Simulation summary

| Crystal | Symmetry | System | Method | DOS near EF (about ±0.2 eV) [states/eV per atom] | Strain energy [meV/atom] | Mean in-plane stress (negative in compression) [GPa] |
|---|---|---|---|---|---|---|
| Pt2 S2 Se4 Ti1 | #164 | -1% biaxial strain in the (0001) plane | vdW-DF-cx | 0.278 | 1.715 | -1.523 |